{"formula": "elementary step RhH(PF₃)₂* + H* → Rh(PF₃)₂* + H₂* on Rh(111)", "xc": "r²SCAN+rVV10//rev-vdW-DF2", "remark": "the same calculation in rev-vdW-DF2 missed its lab check; a bond is so stretched that an adsorbate may be little more than its pieces; a ligand is bound by another atom than usual; the barrier may be far too high, as the path may not begin at the reactant's lowest pose; no saddle was found on the path; the slab's lower magnetic state isn't used", "energy of the proposed path's top above the separately adsorbed reactants [eV]": 1.40}
{"formula": "isolated Ni⁰–Rb⁰ atom pair", "case": "pair energy minus the sum of the isolated-atom energies, lowest state found", "xc": "scalar-relativistic Hartree-Fock", "remark": "not checked against measurements", "interaction energy (2 Å apart) [eV]": 4.593, "interaction energy (2.2 Å apart) [eV]": 3.297, "interaction energy (2.4 Å apart) [eV]": 2.489}
{"formula": "gaseous InF3(thf)", "case": "name: trifluoro(tetrahydrofuran)indium", "xc": "ωB97X-D3(BJ)", "shortest In-F distance (center to ligand) [Å]": 1.940, "longest In-F distance (center to ligand) [Å]": 1.952, "In-O distance [Å]": 2.188, "smallest F-In-F angle [degrees]": 117, "largest F-In-F angle [degrees]": 118, "smallest F-In-O angle [degrees]": 95}
{"formula": "gas-phase reaction NiMe2(cod) → NiMe2 + cod", "case": "cod: 1,5-cyclooctadiene", "xc": "PBE0-D3(BJ)", "shortest Ni-C distance to the leaving ligand in the reactant [Å]": 2.121, "longest Ni-C distance to the leaving ligand in the reactant [Å]": 2.157, "total Wiberg-Mayer bond order to the leaving ligand": 1.00, "Bader charge on the leaving ligand in the reactant [e]": 0.03, "electronic dissociation energy to unrelaxed fragments [kJ/mol]": 291}
{"formula": "second transition state in the aqueous cleavage of the Si-O bond of Si(CH3)(OH)2-OSiH3 (a cluster model of a low-k organosilicate) by H2PO4⁻", "case": "3 further explicit waters, etchant at 1 mol/L, associative path; at this point: Si-O breaks and H transfer", "xc": "B3LYP-D4/C-PCM", "Si-O distance (bond to the leaving group) [Å]": 1.988, "magnitude of the imaginary frequency [cm-1]": 704}
{"formula": "4H-silicon carbide", "case": "Ag_Si center, Si_h site, net magnetic moment 1 μB at q = -2 and 0 μB at q = -3, not the lowest-energy form but a metastable one at q = -3", "xc": "DFT (r2SCAN)", "remark": "this method missed its lab check", "transition level above valence band (-2/-3) [eV]": 2.22, "transition level below conduction band (-2/-3) [eV]": 0.38}
{"formula": "Si_2O≡Si dangling bond near the interface in Si(001)/SiO₂/HfO₂", "case": "0.5 Å into the Si from interface 4, the lower (001) face of Si against SiO2, total charge 0, reaction: Si-H + H′2 → Si-H′ + HH′", "xc": "RPBE + transition-state theory with a kT/h prefactor", "remark": "one path at one site in one model; the reactants have a lower arrangement; the same calculation in HSE06 missed its lab check", "log10 of the zero-point-corrected forward rate per second (at 125 °C)": -6.0, "log10 of the zero-point-corrected forward rate per second (at 400 °C)": 1.9}
{"formula": "amorphous InGaZnO_x (In/Ga/Zn molar ratio 2/2/1)", "case": "O atom (bonded to 2 In and 1 Ga; 2.70 Å from the defect) at interstitial H (charge -1; as H on metal; nearest metals In at 1.9 Å, In at 2.0 Å, In at 2.2 Å, Zn at 2.9 Å and Ga at 3.2 Å)", "xc": "LAK on r²SCAN geometries", "remark": "such values missed their lab check; a learned potential made the glass; usually not the lowest form at this charge", "quadrupole coupling C_Q of ¹⁷O [MHz]": 4.36}